First-principles data

Calculations on CH3OH adsorbed on Mo(110) precovered with 2.9 (CH3)3CN per nm² (1.75 nm² cell) with optB88-vdW//rev-vdW-DF2 (remark: the same calculation in rev-vdW-DF2 missed its lab check on clean surfaces; the clean surface's cell may differ in width) yield a change in adsorption energy from the clean surface (positive if weaker) of 0.32 eV.

Calculations on an O atom (bonded to 2 In and 2 Zn; 3.77 Å from the defect) at interstitial H (charge -1; as a hydroxyl; nearest metals Zn at 2.3 Å, Zn at 2.4 Å, Zn at 2.5 Å, In at 2.9 Å and Zn at 2.9 Å) in amorphous oxide with a metal composition of In:Ga:Zn = 5:1:6 with r2SCAN (remark: such values missed their lab check; a learned potential made the glass; it may ionize in a larger cell; metals trap two of the electrons, and in HSE06 such forms are almost never as stable as charge +1; includes a lasting rearrangement of the glass) yield a quadrupole coupling C_Q of ¹⁷O of 3.77 MHz and a field-gradient asymmetry η of 0.69.

With binary-encounter-Bethe (BEB) theory on G0W0 levels//ωB97X-D3(BJ), we obtain for gaseous W(CO)4(thf) (name: tetracarbonyl(tetrahydrofuran)tungsten) (remark: not checked against measurements) a peak total electron-impact ionization cross section of 31.6 Å² and an electron energy at the peak of the ionization cross section of 80 eV.

With r2SCAN, we obtain for a Zn atom (bonded to 4 O; 2.43 Å from the defect) at interstitial H (charge -1; as a hydroxyl; nearest metals Zn at 2.2 Å, Zn at 2.4 Å, Zn at 2.4 Å, Zn at 2.4 Å and Zn at 2.8 Å) in amorphous Ga-Zn oxide (Ga:Zn = 1:5) (remark: such values missed their lab check; a learned potential made the glass; it may ionize in a larger cell; metals trap two of the electrons, and in HSE06 such forms are almost never as stable as charge +1; includes a lasting rearrangement of the glass) a quadrupole coupling C_Q of ⁶⁷Zn of -17.5 MHz and a field-gradient asymmetry η of 0.78.